DFT results

orthorhombic Lu2Ni2Al (Immm, #71)
functional: PBEsol + Boltzmann transport
remark: the same calculation in r2SCAN missed its lab check
electron-phonon resistivity at 673 K along [100]: 29.1 μΩ cm
phonon-limited electrical resistivity along b at 673 K: 105 μΩ cm
phonon-limited electrical resistivity along c at 673 K: 59.8 μΩ cm
direction-averaged phonon-limited resistivity at 673 K: 49.5 μΩ cm

Si(100)-(2×1):F with F–Si–Si–F dimers, N atom (bonded to 2 C and Ti, and to Si of the surface) of intact adsorbed Ti(NMe2)4, coverage 0.85 per nm²
functional: r2SCAN ΔSCF on r2SCAN+rVV10 geometries
remark: not checked against measurements; partly dissociated, with a bond stretched by over 18%; at best metastable, as a reacted form is lower
ΔEB(N 1s) relative to N bound to 2 C and Ti in TDMAT vapor: 2.09 eV
initial-state part of the N 1s shift (relative to N bonded to 2 C and Ti in gaseous Ti(NMe2)4): 3.47 eV
final-state (screening) part of the N 1s shift (relative to N bonded to 2 C and Ti in gaseous Ti(NMe2)4): -1.38 eV

4H-SiC (P63mc), Sc on Si's site next to interstitial C, on the quasi-cubic site of Si, net spin 0 μB at charge +1 and 1 μB at charge 0
functional: HISS
remark: a lower electronic state was found; from an extrapolated curve; such barriers missed their lab check, and real ones can be far lower
classical barrier for electron capture at charge state +1 (configuration-coordinate diagram): 0.46 eV

otherwise bare GaP(110) surface, reaction C2H5* + H* → C2H6(g) (recombinative desorption) at two bonded surface atoms (Ga-C2H5 and P-H), 1.25 nm² cell
functional: rev-vdW-DF2//r2SCAN+rVV10
remark: r2SCAN+rVV10 missed its lab check on barriers; a higher saddle may lie on the way
activation energy: 1.67 eV
E(TS) − E(adsorbed products): 1.83 eV

a single Ru adatom at an A step (with a square microfacet) of Zn(0001)
functional: r2SCAN+rVV10
remark: this method missed its lab check on barriers; the adatom is metastable, as it's lower once it enters or rearranges the surface; the adatom is partly embedded, or the surface buckles under it; probably depends on the cell's size
edge-diffusion activation barrier at the lower step edge (hop mechanism): 0.566 eV

bare Ir(100) following bromine adsorption, 6.8 × 10¹⁴ cm⁻² Br added, reaction Br(g) → Br(surface), 1.18 nm² cell
functional: rev-vdW-DF2//r2SCAN+rVV10
remark: r2SCAN+rVV10 missed its lab check
coverage-averaged reaction energy, 0 → this coverage: -3.19 eV

RuO4 on clean Si0.5Ge0.5(100)-p(2×2) with buckled dimers, coverage 0.82 per nm², intact
functional: r2SCAN+rVV10
remark: not fully relaxed; partly dissociated, with a bond stretched by over 18%; the gap nearly closes, so it's sensitive to the cell and method; one random arrangement of the alloy; at best metastable, as a reacted form is lower in r2SCAN+rVV10
total Bader charge summed over the adsorbate atoms, net of nuclear charge: -3.16 e
ΔE_vac on adsorption: 0.53 eV
absolute net spin population of the adsorbate from Hirshfeld analysis: 2.32 μB

a shorted capacitor of tetragonal (P4mm) PbZr0.5Ti0.5O3 (001) between TiC(001) electrodes, 17 cation planes thick, ending in PbO, ordered alloy, rock-salt TiC strained to fit the film, abrupt single-domain model, planes counted from the interface that the polarization points away from
functional: r2SCAN+rVV10
remark: not checked against measurements; the electrode is strained by up to 7.7%
average cation charge from Bader analysis in cation layer 1: 1.34 e
average cation charge from Bader analysis in cation layer 2: 2.46 e
average cation charge from Bader analysis in cation layer 3: 1.40 e
average cation charge from Bader analysis in cation layer 4: 2.46 e
average cation charge from Bader analysis in cation layer 5: 1.40 e
average cation charge from Bader analysis in cation layer 6: 2.46 e

α-Ga2O3 (R-3c) with In on 6.25% of the Ga sites (2.6×10²¹ cm⁻³), periodic array of neutral dopants, at the undoped r2SCAN lattice, no spin-orbit coupling
functional: HSE06 on r2SCAN geometries
remark: this method missed its lab check
calculated ΔEg on doping (host-like band edges): 0.021 eV

amorphous InGaZnO4 surface with 6.9 OH groups per nm², band of the bend of OH bonded to Ga (mixed with the Mo-O stretch of OH bonded to Mo; one mode per cell) at the reacting site after the step O-MoO2Cl* + H2O → O-MoO2(OH)* + HCl (earlier: MoO2Cl2 binds at O-H and loses Cl as HCl), 1.2 nm² cell
functional: r2SCAN+rVV10
remark: not checked against measurements; one small patch, and a learned potential made the glass; the product may have lower forms
infrared band strength per cell for out-of-plane polarisation: 5.3 km/mol

In2O3 in the amorphous state, O atom (neighbours In at 2.10 Å (which has 5 O), In at 2.15 Å (6 O), In at 2.23 Å (6 O); 1.64 Å from the defect) at an O vacancy holding one H (charge +1; as H on metal; the missing O was bonded to 4 In; nearest metals In at 2.3 Å, In at 2.4 Å, In at 2.5 Å, In at 2.5 Å and In at 3.0 Å)
functional: HSE06 on r2SCAN geometries
remark: such values missed their lab check; a learned potential made the glass
nuclear quadrupole coupling constant C_Q of ¹⁷O: 3.98 MHz
quadrupole asymmetry parameter η: 0.30

α-cristobalite SiO2(101) surface with 2.4 OSi(CH3)3 and 2.4 OH groups per nm², surface Si atom (bonded to O and 2 C, and to Si of the adsorbate; 1.4 Å below the adsorbate-free surface's top heavy atom) beside reacted SiH2 (turned into CH5Si (with CH3 from the slab, on Si)), coverage 0.61 per nm²
functional: r2SCAN on r2SCAN+rVV10 geometries
remark: one of several forms of this termination; other products may be lower
atoms-in-molecules (AIM) charge on Si in the ground state: 2.18 e
Bader charge on core-ionised Si, counting the hole's positive charge: 1.34 e

monoclinic HfO2, interstitial Cu paired with Si on the Hf site (Cu_i–Si_Hf), charge 0, spin 1/2, about C1 symmetry, nucleus: O with 1 Si at 1.64 Å and 2 Hf at 2.10 to 2.17 Å, 3.36 Å from the atom with the most spin
functional: r2SCAN on HSE06 geometries
oxygen-17 quadrupole coupling constant (QCC): -2.61 MHz
N↑ − N↓ in the atom's Voronoi cell: 0.038 electrons

2H-AlN, N self-interstitial paired with Y on the Al site (N_i–Y_Al), charge 0, spin 1/2, about Cs symmetry, nucleus: N with 4 Al at 1.88 to 1.91 Å, 2.79 Å from the atom with the most spin, mean of 2 alike
functional: DD-PBE0 on HSE06 geometries
isotropic part of the nitrogen-14 hyperfine tensor: 5.57 MHz
¹⁴N anisotropic hyperfine constant b (A∥ = a + 2b): 1.54 MHz
CQ(¹⁴N): 0.42 MHz
N↑ − N↓ in the atom's Voronoi cell: 0.027 electrons

monoclinic ZrO2 (P21/c, #14), N on the O site paired with Hf on the Zr site (N_O–Hf_Zr), charge +2, spin 1/2, on the O site with 3 Zr at a mean 2.09 Å, about C1 symmetry, nucleus: O with 3 Zr at 2.07 to 2.17 Å, 2.63 Å from the atom with the most spin
functional: HSE06 hybrid DFT
¹⁷O hyperfine coupling (Axx + Ayy + Azz)/3: -4.76 MHz
anisotropic ¹⁷O hyperfine coupling constant b (A∥ = a + 2b): -4.75 MHz
oxygen-17 quadrupole coupling constant (QCC): 0.63 MHz
η: 0.87
N↑ − N↓ in the atom's Voronoi cell: 0.029 electrons
local s-channel spin population (PAW-sphere projection): 0.001 electrons

tetragonal CuAl2 (I4/mcm, #140), freestanding (100) thin film (t = 0.8 nm), 8 atomic layers, both faces Al-terminated and cut 1.09 Å above the next Al layer, with 3.5 Cl atoms/nm² adsorbed in an ordered layer on the top face, 300 K, current along [001], by projection on atomic spheres
functional: r2SCAN meta-GGA
relative contribution of atomic layer 6 from the top (copper) to the ballistic conductance: 21.7 %
relative contribution of atomic layer 7 from the top (aluminum) to the ballistic conductance: 9.5 %
relative contribution of atomic layer 8 from the top (aluminum) to the ballistic conductance: 8.5 %

amorphous In-Ga-Zn oxide (In:Ga:Zn = 3:1:1), O atom (bonded to 3 In; 3.97 Å from the defect) at interstitial H (charge -1; as H on metal; nearest metals Zn at 1.6 Å, In at 2.3 Å, In at 2.6 Å, Zn at 3.7 Å and Ga at 3.7 Å)
functional: r2SCAN meta-GGA
remark: not checked against measurements; a learned potential made the glass; usually not the lowest form at this charge; includes a lasting rearrangement of the glass; without the cell's charged background, about 0.2 eV higher per unit of positive charge; with the core hole its sign may differ
O 1s binding energy shift without final-state effects, relative to the O average in the defect-free film: -0.48 eV
O 1s binding energy shift without final-state effects, relative to the same atom in the absence of the defect: -0.47 eV

pristine Ge(100) in the p(2×2) buckled-dimer reconstruction after an uptake of 12.5 Br atoms nm⁻², recoil ejection of GeBr2 from the surface, kick along the outward normal to the group GeBr2 as a whole, which has 2 Ge-Ge bonds to the surface and whose Ge lies 1.57 Å below the highest atom, 1.28 nm² cell at 0 K, one trajectory after a recoil of 3.29 eV
functional: r2SCAN molecular dynamics
instantaneous restoring force experienced by the GeBr2 moiety at time 33.32 fs: 1.79 eV/Å
instantaneous restoring force experienced by the GeBr2 moiety at time 68.79 fs: 1.83 eV/Å
instantaneous restoring force experienced by the GeBr2 moiety at time 116.79 fs: 1.19 eV/Å
instantaneous restoring force experienced by the GeBr2 moiety at time 176.79 fs: 0.34 eV/Å
instantaneous restoring force experienced by the GeBr2 moiety at time 248.79 fs: 0.23 eV/Å
instantaneous restoring force experienced by the GeBr2 moiety at time 326.79 fs: 0.15 eV/Å

uncharged aqueous species [Sc(C2O4)(OH)(H2O)4], pentagonal bipyramidal, singlet, ligand bound by 2 carboxyl O; ligand, in any protonation state: oxalate
functional: ωB97M-V/SMD//B3LYP-D4 with no outer waters
partial charge on Sc from IAO population analysis: 1.38 e
IAO partial charge summed over the oxalate ligand: -1.48 e
mean IAO charge of the aqua ligands: 0.16 e
sum of IAO atomic charges over the OH ligand: -0.52 e
net atomic charge of the most positive H from IAO population analysis: 0.436 e

H-decorated O vacancy close to the interface of HfO2 on Si(001), 2.7 Å into the amorphous HfO2 from interface 1, the upper (001) face of Si against HfO2
functional: HSE06 hybrid DFT
remark: one site in one model; a nearby site is lower; a lower state of another sort isn't counted; a lower structure may be missing; the passivant doesn't stay bonded at the defect; includes a wider rearrangement of the stack; its depth differs with its charge; not checked against measurements
binding energy relative to an isolated H atom with the Fermi level at the Si valence band maximum (positive = bound): 2.87 eV

one C atom on free-standing graphene with a six-atom hole (one ring) whose 6 rim atoms each carry one H
functional: rev-vdW-DF2 on r2SCAN+rVV10 geometries
remark: r2SCAN+rVV10 missed the one such barrier measured; changing places with one of the sheet's atoms may be far easier; partly strain, at r2SCAN+rVV10's lattice constant
energy at the translocation transition state referenced to the gas-phase atom: -2.16 eV
penetration TS energy referenced to an adatom on the defect-free sheet: -0.82 eV

aqueous cleavage of the In-O bond of In(OH)2(H2O)-OSn(OH)3 (a cluster model of an oxide of In, Ga, Zn or Sn, such as IGZO or ITO) by F⁻, 3 further explicit waters, etchant at 1 mol/L, a path on which the metal first binds the new group
functional: ωB97M-V/SMD//B3LYP-D4
remark: this method missed its lab check; the change with temperature is unreliable; the metal has fewer neighbors than in many solids, so may react far more easily than its film; the metal may hold too few waters; ωB97M-V's barriers on metals are below measured ones; forms with a further bridge, which can be much lower, were left out
effective activation Gibbs energy at 80 °C (maximum rise above the lowest preceding minimum, reactants included): 43.2 kJ/mol
common logarithm of the transition-state theory (TST) rate per bond per second in 1 molar etchant at 80 °C: 6.5

wurtzite AlN:Hf with 6.25% cation-site substitution and 2.08% of cation sites vacant for charge compensation, (0001) film at +1% biaxial strain, one quasi-random Al44Hf3N48 cell, uniform polarization reversal through the layered hexagonal structure
functional: r2SCAN+rVV10
remark: not checked against measurements
energy barrier for polarization reversal: 286.0 meV per formula unit
E_reversed − E_initial (dopants fixed in place): 2.1 meV per formula unit
Ps = ΔP/2 along the c axis: 123.4 μC/cm²

reaction MoO2(acac)2* → MoO2(CH3C(O)CC(CH3)O)(acac)* + H* on Mo(110) precovered with 9.1 CO per nm², 1.75 nm² cell, acac: acetylacetonate
functional: harmonic transition-state theory on RPBE//rev-vdW-DF2
remark: may be too fast, as any rise to the separated fragments isn't counted
log10 of the unblocked reaction probability per gas-surface encounter at 300 °C (no blocking by the layer): -25.8

second intermediate in the aqueous cleavage of the Si-O bond of Si(OSi(OH)3)2(OH)-OSi(OH)3 (a cluster model of SiO2) by H3PO4, 3 further explicit waters, etchant at 1 mol/L, associative path; at this point: adduct
functional: ωB97M-V/SMD//B3LYP-D4
WBI(Si–O_leaving): 0.32
partial charge on the central Si from IAO population analysis: 1.90 e
leaving-oxygen IAO charge: -0.85 e

W(110) clean surface, reaction Et* → CH2=CH2* + H* (ligand's decomposition on a metal; following C2H6 → Et* + H), 1.13 nm² cell
functional: RPBE//r2SCAN+rVV10
activation energy: 0.31 eV
reverse activation energy: 0.65 eV

CaF2 (Fm-3m), O on F's site next to O on F's site, in its lowest form at each charge
functional: DD-r2SCAN
remark: the supercell may bias an open shell's anisotropy; not checked against measurements
algebraically smallest eigenvalue of Pij, the elastic dipole tensor, in the +1 charge state with EF at the valence-band edge (positive if the crystal expands): 0.8 eV
P2 (principal elastic dipole components ordered P1 ≤ P2 ≤ P3, positive = expansive), q = +1, EF = E_VBM: 4.1 eV
P1 in the +1 charge state for EF = Ev (elastic dipole principal values ordered P1 ≥ P2 ≥ P3, positive for dilatation of the crystal): 7.9 eV

ZB InP, Mn on the In site (Mn_In), charge -1, spin 5/2, about Td symmetry, nucleus: In with 4 P at 2.55 to 2.56 Å, 8.35 Å from the atom with the most spin, mean of 12 alike
functional: HSE06 hybrid DFT
N↑ − N↓ in the atom's Voronoi cell: 0.001 electrons

bare TiO2 anatase (101) surface, F atom (bonded to Ti of the surface; F-surface Ti 1.95 Å) of reacted NF3 (split into NO (with O from the slab, with no bond to the surface) and 3 × F (on Ti)), coverage 0.86 per nm²
functional: PBEsol ΔSCF on r2SCAN+rVV10 geometries
remark: not checked against measurements; other products may be lower; less sure, as electrons probably drifted into a level that the hole pulls down
F 1s binding energy shift relative to F bonded to N in gas-phase NF3: -4.97 eV

post-reaction complex of the gas-phase protolysis Nb(N(CH3)2)5 + H2O2 → Nb(N(CH3)2)4(OOH) + HN(CH3)2, singlet
functional: ωB97M-V//ωB97X-D3(BJ)
remark: not checked against measurements
ΔH_298 with respect to the isolated reactants: -127.0 kJ/mol

theta-Al2O3, Mg on the Al site paired with Mg on the Al site (Mg_Al–Mg_Al), in its lowest form at each charge
functional: HSE06 hybrid DFT
remark: the pair may not be bound; the supercell may bias an open shell's anisotropy; a charge isn't stable at this strain; not checked against measurements
CTL (0/-1) referenced to the valence band edge, +2% in-plane biaxial strain on (001): 0.710 eV

bare Al(111), reaction GeH4 → GeH3* + H* (dissociative adsorption), 1.10 nm² cell
functional: RPBE//r2SCAN+rVV10
remark: r2SCAN+rVV10 missed its lab check on barriers
activation energy from the adsorbed state: 0.80 eV
transition state energy with respect to the isolated reactants: 0.88 eV
reverse activation energy: 0.51 eV
ΔE‡_overall, largest rise from any state to a subsequent one: 0.88 eV